Within r2SCAN+U, KCuH2Se2O6Br [P2/c, no. 13] is found to have a magnetic moment per atom of 0.00 μ_B/atom.
Hg3Na6F14 [P3, no. 143] was studied in r²SCAN, where its magnetic moment per atom equals 0.09 μ_B/atom.
Within r²SCAN, Ta2CoCaN4 [Cmcm, no. 63] is found to have a magnetic moment per atom of 0.00 μ_B/atom.
IrFeCaGe2 [I-4m2, no. 119] was studied in r²SCAN, where its magnetic moment per atom equals 0.00 μ_B/atom.
Within r²SCAN, ordered Ta0.5Nb1.5Se3 [P6322, no. 182] is found to have a magnetic moment per atom of 0.00 μ_B/atom.
Pt3Ni2Ti4 [C2/m, no. 12] was studied in r²SCAN, where its magnetic moment per atom equals 0.00 μ_B/atom.
Within r2SCAN+rVV10, Ba5As2PO [Cmc21, no. 36] is found to have a magnetic moment per atom of 0.00 μ_B/atom.
Within r2SCAN+rVV10, iron diindium tetraselenide [I-4, no. 82] is found to have a magnetic moment per atom of 0.00 μ_B/atom.